Calculated properties

crystal	case	theory	remark	result
amorphous Al2O3 on amorphous In3GaZn2O8	Zn atom (bonded to 3 O at 1.88 to 1.92 Å; 5.3 Å from the defect's centre; 1.6 Å into the amorphous In3GaZn2O8 from the interface) at an In vacancy with added H (charge +1; spin moment 1 μB; 1.6 Å into the amorphous In3GaZn2O8 from the interface) in a stack	HSE06 ΔSCF	atoms' shifts narrowly missed their lab check; one small model of the interface; the mean of any spin-split line; the passivant doesn't stay bonded at the defect	core-level shift (CLS) of Zn 2p from its mean binding energy inside the pristine (defect-free) amorphous In3GaZn2O8 0.79 eV
amorphous HfO2 on an amorphous InGaZnO4 substrate	Zn atom (bonded to 4 O at 1.91 to 2.17 Å; 2.3 Å from the defect's centre; 0.2 Å into the amorphous HfO2 from the interface) at interstitial H (charge +1; 1.0 Å into the amorphous InGaZnO4 from the interface) in a stack	PBEsol ΔSCF on HSE06 geometries	atoms' shifts narrowly missed their lab check; one small model of the interface; the band offset between the layers probably has the wrong sign	core-level shift (CLS) of Zn 2p from its mean binding energy inside the pristine (defect-free) amorphous InGaZnO4 -0.24 eV; Zn 2p core-level shift in the initial-state approximation, relative to the average for atoms inside the amorphous InGaZnO4 in the absence of the defect -0.08 eV; final-state contribution to the Zn 2p core-level shift relative to the mean line inside defect-free amorphous InGaZnO4 -0.16 eV
amorphous ternary oxide containing indium and zinc in a mole ratio of 1 to 5	Zn atom (with a share of the trapped electrons; neighbours O at 2.00, 2.04 and 2.07 Å; nearest metal Zn at 2.82 Å; 1.68 Å from the defect) at an O vacancy (charge 0; the missing O was bonded to 4 Zn; nearest metals Zn at 1.7 Å, Zn at 1.8 Å, Zn at 1.9 Å, Zn at 2.1 Å and Zn at 3.2 Å)	LAK ΔSCF on r2SCAN geometries	not checked against measurements; a learned potential made the glass; it may ionize in a larger cell	ΔEB(Zn 2p) with respect to the pristine-film Zn average 0.13 eV
amorphous ternary oxide containing gallium and zinc in a mole ratio of 1 to 1	Zn atom (with a share of the trapped electrons; neighbours O at 1.95, 2.04 and 2.34 Å; nearest metal Ga at 2.41 Å; 2.73 Å from the defect) at interstitial H (charge -1; as a hydroxyl; nearest metals Zn at 2.2 Å, Ga at 2.5 Å, Zn at 2.5 Å, Zn at 2.7 Å and Ga at 3.0 Å)	r2SCAN ΔSCF	not checked against measurements; a learned potential made the glass; metals trap two of the electrons; without the cell's charged background, about 0.2 eV higher per unit of positive charge	ΔEB(Zn 2p) with respect to the pristine-film Zn average -0.24 eV
amorphous Ga-Zn oxide (Ga:Zn = 1:5)	Zn atom (with a share of the trapped electrons; neighbours O at 1.94, 2.10 and 2.14 Å; nearest metal Zn at 2.42 Å; 1.59 Å from the defect) at an O vacancy (charge 0; the missing O was bonded to 1 Ga and 2 Zn; nearest metals Zn at 1.6 Å, Zn at 1.6 Å, Ga at 2.4 Å, Zn at 2.7 Å and Zn at 2.8 Å)	r2SCAN ΔSCF	not checked against measurements; a learned potential made the glass	ΔEB(Zn 2p) with respect to the pristine-film Zn average -0.28 eV
amorphous ternary oxide containing indium and zinc in a mole ratio of 1 to 2	Zn atom (neighbours O at 1.92, 2.01, 2.14 and 2.25 Å; H at 1.69 Å; nearest metal Zn at 2.80 Å; 1.69 Å from the defect) at an O vacancy holding one H (charge +1; as H on metal; the missing O was bonded to 1 In and 3 Zn; nearest metals Zn at 1.7 Å, Zn at 2.0 Å, Zn at 2.3 Å, In at 2.8 Å and In at 3.1 Å)	r2SCAN ΔSCF	not checked against measurements; a learned potential made the glass; includes a lasting rearrangement of the glass; without the cell's charged background, about 0.2 eV higher per unit of positive charge	ΔEB(Zn 2p) with respect to the pristine-film Zn average 0.12 eV
amorphous In-Zn oxide (In:Zn = 1:3)	Zn atom (neighbours O at 1.83, 1.86 and 1.97 Å; nearest metal Zn at 2.91 Å; 2.24 Å from the defect) at an O vacancy (charge +2; the missing O was bonded to 1 In and 3 Zn; nearest metals Zn at 2.2 Å, Zn at 2.4 Å, Zn at 2.4 Å, In at 2.6 Å and Zn at 3.1 Å)	LAK ΔSCF on r2SCAN geometries	not checked against measurements; a learned potential made the glass; without the cell's charged background, about 0.2 eV higher per unit of positive charge	ΔEB(Zn 2p) with respect to the pristine-film Zn average 0.65 eV
a-InGaZnO (In:Ga:Zn = 1:1:4)	Zn atom (neighbours O at 1.95, 1.96 and 2.00 Å; H at 1.58 Å; nearest metal Zn at 2.81 Å; 1.58 Å from the defect) at an O vacancy with one H 4.2 Å away (charge -1; as H on metal; the missing O was bonded to 4 Zn; the metals nearest to the vacant site are Zn at 1.5 Å, Zn at 1.7 Å, In at 2.1 Å, Zn at 2.7 Å and Zn at 3.3 Å)	LAK ΔSCF on r2SCAN geometries	not checked against measurements; a learned potential made the glass; it may ionize in a larger cell; metals trap two of the electrons, and in HSE06 such forms are almost never as stable as charge +1; without the cell's charged background, about 0.2 eV higher per unit of positive charge	ΔEB(Zn 2p) with respect to the pristine-film Zn average -0.20 eV